Crystal, Theory, Result
rock salt-type titanium nitride (001) with a lithium(110) overlayer, r2SCAN+rVV10, ideal work of separation 1.76 J m-2; adhesion energy Wad (capped at twice the metal's surface energy) 1.10 J m-2; Young's contact angle 0 deg; film–substrate separation 1.98 angstrom
"Sn0.125Si0.875–Ge0.25Si0.75 heterointerface, coherently strained to (001)-oriented Ge0.25Si0.75", HSE06 with spin–orbit coupling, conduction band step from Sn0.125Si0.875 to Ge0.25Si0.75 0.077 eV; valence band step from Ge0.25Si0.75 to Sn0.125Si0.875 0.222 eV; computed energy gap of Sn0.125Si0.875 0.721 eV; computed energy gap of Ge0.25Si0.75 1.020 eV